Computed values

Within DFT (PBEsol), rhombohedral ordered Mg0.2Zn0.8S0.6Se0.4 in R3m ((0001) plane strained biaxially by -1.6%) is found to have an atomic volume of 21 Å³ per atom.